Simulation summary

compound; space group; theory; result
SrPd3O4; No. 223; r²SCAN+rVV10; "calculated density 7.92 g/cc; energy above the convex hull of competing phases -99 meV/atom; cohesive energy per atom 4.69 eV atom⁻¹; D(E_F) 0.13 per eV per atom"
BaAgGe; No. 71; PBE; "calculated density 5.96 g/cc; cohesive energy per atom 3.14 eV atom⁻¹; D(E_F) 0.72 per eV per atom"
Lu2Os; I4/mcm; PBE; "calculated density 13.07 g/cc; cohesive energy per atom 5.87 eV atom⁻¹; D(E_F) 0.59 per eV per atom"
CsOH; No. 62; r²SCAN; "calculated density 4.07 g/cc; energy above the convex hull of competing phases 22 meV/atom; cohesive energy per atom 3.34 eV atom⁻¹"